{"compound": "cubic NiCuZnAl", "space_group": "F-43m", "system": "on the lattice of PdCuZnAl", "method": "r²SCAN", "mean distance to the closest neighbouring atom [Å]": 2.595, "⟨dNN⟩ (Ni site, 8-fold coordination) [Å]": 2.595}